## α-quartz SiO2, Ga_Si–Zr_Si center, total magnetization (μB): 1 for q = 0, 0 for q = -1
DFT-HSE06 results
remark: the pair isn't bound at some charges
acceptor ionization energy (0/−): 1.66 eV
transition level ε(0/−) measured down from the CBM: 6.16 eV